## trigonal KTlCl2 (P-3m1), using the KTlBr2 cell parameters
DFT-PBEsol results
remark: without LO-TO splitting
ω_max(Γ): 131 cm-1

## orthorhombic CoNiAl2 (Cmmm), ε_biax = +1% in the (001) plane
DFT-PBE results
electronic DOS in a window of about ±0.2 eV centered on the Fermi energy: 0.624 states/eV per atom
total energy per atom referenced to zero strain: 1.399 meV/atom
mean in-plane stress (negative in compression): 2.128 GPa

## hexagonal CoAg (P-6m2), AFM, alternating (10-11) planes
revPBE results
electronic DOS in a window of about ±0.4 eV centered on the Fermi energy: 1.418 states/eV per atom
highest spin magnetic moment among all atomic sites: 1.591 Bohr magnetons

## Zn4SSe2Te (P3m1)
PET-OMAD-S (machine-learned potential) results
bulk modulus K: 60 GPa

## LiCa4GaAs4 (Cm), +0.8% uniaxial strain along [001]
DFT-PBE results
longest As bond length in the first coordination shell: 3.111 Å
strain averaged over the two transverse directions: -0.194 %

## rhombohedral B6P (R-3m)
DFT-PBE results
calculated band gap E_g: 2.48 eV
expt.: band gap = 3.3 eV (300 K, indirect)

## monoclinic SnPbGe2Se4 (Pm)
HSE03 results
calculated band gap E_g: 0.81 eV

## cubic IrCoAl2 (Fm-3m)
PET-OMat-S (machine-learned potential) results
atomic volume: 12.8 A^3/atom